Simulation summary

alpha-Si3N4 (P31c) | PW91 (remark: doubtful: it includes the strain energy of another functional's geometry) | formation energy: -1.13 eV per atom [experimental value: formation enthalpy -828.9 kJ/mol, or -1.227 eV/atom (α)]
MgB2Ge2 (Pnnm) | GGA-PBEsol (remark: without LO-TO splitting) | highest zone-center phonon frequency: 721 cm⁻¹
PdNiSi2 (Pmc21) | GGA-PBE | formation energy: -0.51 eV per atom
MoGaAs (I4mm), +1.6% equibiaxial strain in (110), other strain components zero | GGA-PBEsol | mean distance to the nearest neighbour: 2.652 Å | shortest distance from Mo to its first shell of neighbours: 2.624 Å | longest distance from Mo to its first shell of neighbours: 3.306 Å